{"compound": "polar orthorhombic (Pca21) ZrO2 with Y on 6.25% of the cation sites and compensating vacancies on 1.56% of the O sites", "system": "(111) film at +1% biaxial strain, one quasi-random Zr30Y2O63 cell, single domain, axis 1 the long one and 3 along the polarization as counted from fluorite", "method": "DFT (LDA)", "remark": "not checked against measurements", "piezoelectric tensor element e33 [C/m2]": -1.36, "piezoelectric tensor element e31 [C/m2]": -0.79, "piezoelectric tensor element e32 [C/m2]": -1.56, "piezoelectric tensor element e15 [C/m2]": -0.09, "piezoelectric tensor element e24 [C/m2]": 0.82}
{"compound": "Pca2₁ ZrO2 with 3.12% Zn on cation sites, compensated by vacancies on 1.56% of O sites", "system": "(111) layer strained biaxially by 0%, random alloy modelled by a single Zr31ZnO63 SQS, no domain walls, long axis as 1 and polarization direction as 3, fluorite taken as the nonpolar reference", "method": "DFT (LDA)", "remark": "not checked against measurements", "piezoelectric tensor element e33 [C/m2]": -1.70, "piezoelectric tensor element e31 [C/m2]": -1.19, "piezoelectric tensor element e32 [C/m2]": -1.78, "piezoelectric tensor element e15 [C/m2]": -0.15, "piezoelectric tensor element e24 [C/m2]": 0.73}
{"compound": "wurtzite AlN doped with Sc (50% of all cation sites), with the dopants filling adjacent c-planes in sequence", "system": "no applied stress or strain, Al24Sc24N48 cell, mono-domain", "method": "DFT (LDA)", "piezoelectric tensor element e33 [C/m2]": 2.04, "piezoelectric tensor element e31 [C/m2]": -0.60, "piezoelectric tensor element e15 [C/m2]": -0.33, "e31,eff of a substrate-clamped thin film [C/m2]": -2.01}
{"compound": "Pca21-phase ZrO2 with Ce on 12.5% of cation sites, the Ce dopants taking adjacent cation planes normal to the polar phase's c axis in succession", "system": "fully relaxed (zero stress), Zr28Ce4O64 supercell, single ferroelectric domain, Voigt axes 1 ∥ long lattice vector and 3 ∥ P counted from fluorite", "method": "hybrid DFT (HSE06)", "remark": "not checked against measurements", "piezoelectric tensor element e33 [C/m2]": -1.42, "piezoelectric tensor element e31 [C/m2]": -1.82, "piezoelectric tensor element e32 [C/m2]": -1.93, "piezoelectric tensor element e15 [C/m2]": -0.24, "piezoelectric tensor element e24 [C/m2]": 0.63}
{"compound": "wurtzite ZnO with Ca on 8.33% of the cation sites", "system": "(0001) film at 0% biaxial strain, one quasi-random Zn44Ca4O48 cell, single domain", "method": "DFT (PBEsol)", "remark": "not checked against measurements", "piezoelectric tensor element e33 [C/m2]": 1.38, "piezoelectric tensor element e31 [C/m2]": -0.63, "piezoelectric tensor element e15 [C/m2]": -0.46, "e31,eff of a substrate-clamped thin film [C/m2]": -1.43}
{"compound": "lanthanum-doped wurtzite GaN (33.3% of cation sites)", "system": "(0001) growth plane, +2% biaxial strain, one quasi-random Ga32La16N48 simulation cell, free of domain walls", "method": "DFT (LDA)", "remark": "not checked against measurements; functionals disagree widely", "piezoelectric tensor element e33 [C/m2]": 1.45}
{"compound": "Al–Ti co-doped polar o-phase Hf0.5Zr0.5O2 (Pca2_1) with Al on 12.5% and Ti on 6.25% of cation sites, compensated by vacancies on 3.12% of O sites", "system": "fully relaxed, one Hf13Zr13Al4Ti2O62 special quasirandom structure (SQS), single-domain, x_1 along the long axis and x_3 along P, with P referenced to fluorite", "method": "r2SCAN+rVV10", "remark": "not checked against measurements; a more distorted form of the stress-free polar phase is lower", "piezoelectric tensor element e33 [C/m2]": -2.05, "piezoelectric tensor element e31 [C/m2]": -1.93, "piezoelectric tensor element e32 [C/m2]": -1.34, "piezoelectric tensor element e15 [C/m2]": -0.37, "piezoelectric tensor element e24 [C/m2]": 0.30}
{"compound": "Mg-Nb co-doped wurtzite GaN with 4.17% Mg and 2.08% Nb on the cation sites", "system": "fully relaxed, single Ga45Mg2NbN48 SQS, single domain", "method": "DFT (r2SCAN)", "remark": "not checked against measurements", "piezoelectric tensor element e33 [C/m2]": 0.79, "piezoelectric tensor element e31 [C/m2]": -0.40, "piezoelectric tensor element e15 [C/m2]": -0.27, "e31,eff of a substrate-clamped thin film [C/m2]": -0.61}
{"compound": "gadolinium-doped wurtzite GaN (8.33% of cation sites)", "system": "(0001) growth plane, -2% biaxial strain, one quasi-random Ga44Gd4N48 simulation cell, free of domain walls", "method": "DFT (LDA)", "remark": "not checked against measurements", "piezoelectric tensor element e33 [C/m2]": 0.73, "piezoelectric tensor element e31 [C/m2]": -0.66, "piezoelectric tensor element e15 [C/m2]": -0.45, "e31,eff of a substrate-clamped thin film [C/m2]": -0.90}
{"compound": "polar orthorhombic (Pca21) ZrO2 with Ca on 3.12% of the cation sites and compensating vacancies on 1.56% of the O sites", "system": "(111) film at +3% biaxial strain, one quasi-random Zr31CaO63 cell, single domain, axis 1 the long one and 3 along the polarization as counted from fluorite", "method": "r2SCAN+rVV10", "remark": "not checked against measurements", "piezoelectric tensor element e33 [C/m2]": -1.31, "piezoelectric tensor element e31 [C/m2]": -2.54, "piezoelectric tensor element e32 [C/m2]": -2.40, "piezoelectric tensor element e15 [C/m2]": -0.29, "piezoelectric tensor element e24 [C/m2]": 1.00}
{"compound": "w-Zn0.67Mg0.33O with 8.33% In and 4.17% compensating vacancies on the cation sublattice", "system": "fully relaxed, single Zn26Mg16In4O48 SQS, single domain", "method": "DFT (r2SCAN)", "remark": "not checked against measurements", "piezoelectric tensor element e33 [C/m2]": 2.37, "piezoelectric tensor element e31 [C/m2]": -0.49, "piezoelectric tensor element e15 [C/m2]": -0.35, "e31,eff of a substrate-clamped thin film [C/m2]": -2.65}
{"compound": "Y:ZrO2 (polar Pca2_1, 12.5% cation substitution, adjacent cation planes ⊥ a filled in sequence, compensating vacancies on 3.12% of O sites)", "system": "fully relaxed (zero stress), Zr28Y4O62 supercell, single ferroelectric domain, Voigt axes 1 ∥ long lattice vector and 3 ∥ P counted from fluorite", "method": "hybrid DFT (HSE06)", "remark": "not checked against measurements; the polar phase is strongly distorted", "piezoelectric tensor element e33 [C/m2]": -0.82, "piezoelectric tensor element e31 [C/m2]": -0.40, "piezoelectric tensor element e32 [C/m2]": -1.08, "piezoelectric tensor element e15 [C/m2]": 0.09, "piezoelectric tensor element e24 [C/m2]": 1.34}
{"compound": "Ca-Hf co-doped wurtzite AlN with 16.7% Ca and 16.7% Hf on the cation sites", "system": "(0001) growth plane, +2% biaxial strain, one quasi-random Al32Ca8Hf8N48 simulation cell, free of domain walls", "method": "DFT (PBEsol)", "remark": "not checked against measurements", "piezoelectric tensor element e33 [C/m2]": 2.41, "piezoelectric tensor element e31 [C/m2]": -0.59, "piezoelectric tensor element e15 [C/m2]": -0.19, "e31,eff of a substrate-clamped thin film [C/m2]": -2.15}
{"compound": "hexagonal wurtzite AlN with 4.17% anion-site As doping", "system": "no applied stress or strain, Al48N46As2 cell, mono-domain", "method": "hybrid DFT (HSE06)", "remark": "not checked against measurements", "piezoelectric tensor element e33 [C/m2]": 1.44, "piezoelectric tensor element e31 [C/m2]": -0.51, "piezoelectric tensor element e15 [C/m2]": -0.30, "e31,eff of a substrate-clamped thin film [C/m2]": -0.90}
{"compound": "gallium-doped wurtzite Al0.67Sc0.33N (16.7% of cation sites)", "system": "(0001) growth plane, +3% biaxial strain, one quasi-random Al24Sc16Ga8N48 simulation cell, free of domain walls", "method": "DFT (PBEsol)", "remark": "not checked against measurements", "piezoelectric tensor element e33 [C/m2]": 3.69, "piezoelectric tensor element e31 [C/m2]": -0.68, "piezoelectric tensor element e15 [C/m2]": -0.10, "e31,eff of a substrate-clamped thin film [C/m2]": -4.05}
{"compound": "germanium-doped ZrO2 in the polar Pca2_1 phase, Ge on 6.25% of cation sites", "system": "(001) layer strained biaxially by +1%, random alloy modelled by a single Zr30Ge2O64 SQS, no domain walls, long axis as 1 and polarization direction as 3, fluorite taken as the nonpolar reference", "method": "DFT (LDA)", "remark": "not checked against measurements", "piezoelectric tensor element e33 [C/m2]": -2.16, "piezoelectric tensor element e31 [C/m2]": -2.13, "piezoelectric tensor element e32 [C/m2]": -2.06, "piezoelectric tensor element e15 [C/m2]": -0.36, "piezoelectric tensor element e24 [C/m2]": 0.92}